{"formula": "amorphous InGaZnO₄ with a low mass density of 5.24 g cm⁻³", "case": "O atom (bonded to 1 In, 1 Ga and 1 Zn; 3.57 Å from the defect) at interstitial H (charge -1; as a hydroxyl; nearest metals Zn at 2.3 Å, Zn at 2.6 Å, In at 2.9 Å, In at 3.0 Å and In at 3.3 Å)", "xc": "r2SCAN meta-GGA", "remark": "such values missed their lab check; a learned potential made the glass; metals trap two of the electrons, and in HSE06 such forms are almost never as stable as charge +1", "¹⁷O quadrupolar coupling constant C_Q [MHz]": 5.30, "η (EFG)": 0.47}